First-principles data

* orthorhombic Sc2Te3 (Fdd2, #43): r²SCAN+rVV10 gap slope with pressure -79.2 meV/GPa, computed gap slope with log volume 2.60 eV, hydrostatic bulk modulus 32.9 GPa
* MgTi11O20 (Pm): r²SCAN+U gap slope with pressure -5.7 meV/GPa, computed gap slope with log volume 1.00 eV, log moment slope with log volume 0.35, hydrostatic bulk modulus 177 GPa
* rhombohedral GaTiV3Se8 (R3m, #160): r2SCAN meta-GGA gap slope with pressure -33.7 meV/GPa, computed gap slope with log volume 2.04 eV, computed least direct gap slope with log volume 2.81 eV, log moment slope with log volume 0.24, hydrostatic bulk modulus 60.4 GPa
* monoclinic BaCrO4 (P2_1/c, #14): r2SCAN meta-GGA gap slope with pressure -4.0 meV/GPa, computed gap slope with log volume 0.21 eV, computed least direct gap slope with log volume 0.00 eV, hydrostatic bulk modulus 52.3 GPa; vs experiment: BaCrO4 (Pnma): bulk modulus = 53 GPa
* tetragonal NaBa4CuO4(CO3)2 (I-42m, #121): r2SCAN meta-GGA gap slope with pressure 24.3 meV/GPa, computed gap slope with log volume -1.86 eV, computed least direct gap slope with log volume -1.99 eV, hydrostatic bulk modulus 76.8 GPa
* orthorhombic CrAsS (Pca2_1, #29): r2SCAN meta-GGA gap slope with pressure 36.6 meV/GPa, computed gap slope with log volume -3.64 eV, log moment slope with log volume 0.48, hydrostatic bulk modulus 99.5 GPa
* monoclinic ThB12H12 (Cc, #9): r2SCAN meta-GGA gap slope with pressure -52.6 meV/GPa, computed gap slope with log volume 0.67 eV, log moment slope with log volume 0.41, hydrostatic bulk modulus 12.8 GPa
* Gd3Au3Bi4 (I-43d): r²SCAN+rVV10 gap slope with pressure 21.0 meV/GPa, computed gap slope with log volume -1.68 eV, computed least direct gap slope with log volume -1.79 eV, log moment slope with log volume 0.03, hydrostatic bulk modulus 79.9 GPa
* Mg3(TeO3)2Br2 (C2/m): r²SCAN+rVV10 gap slope with pressure -127 meV/GPa, computed gap slope with log volume 3.57 eV, hydrostatic bulk modulus 28.0 GPa
* tetragonal K2PtH4 (P4_2/mnm, #136): r2SCAN meta-GGA gap slope with pressure 72.4 meV/GPa, computed gap slope with log volume -1.30 eV, computed least direct gap slope with log volume -1.30 eV, hydrostatic bulk modulus 17.9 GPa
* MgScAlS4 (Imma): r2SCAN meta-GGA gap slope with pressure -3.7 meV/GPa, computed gap slope with log volume 0.32 eV, computed least direct gap slope with log volume 0.32 eV, hydrostatic bulk modulus 85.2 GPa
* trigonal PbCoOsO6 (P312, #149): r²SCAN+U gap slope with pressure -82.5 meV/GPa, computed gap slope with log volume 6.93 eV, log moment slope with log volume -0.22, hydrostatic bulk modulus 84.0 GPa